First-principles data

compound	space group	system	theory	G₀W₀ mean hole effective mass m_h* [m0]
In₂AlP₃	Imm2	start: r²SCAN, carriers: holes	G0W0@r²SCAN, with spin-orbit coupling where it matters, averaged at 300 K, over all directions	0.45